Calculated properties

Task: estimate the r²SCAN+rVV10 result for SbNOF6 in #205.
Answer: magnetization M 0.00 μB/atom